Simulation summary

BaBeGe2S6 (space group C2) | r²SCANh | calculated least direct gap: 3.15 eV | density: 3.53 g/cm³ | energy above competing phases: 89 meV/atom
SrTiF6 (space group Fm-3m) | r2SCAN | magnetic moment: 0.0 μB/atom